First-principles data

## TiPd7 (Fm-3m), at 3 GPa
LAK results
DOS within ~0.2 eV of EF: 1.000 states/eV per atom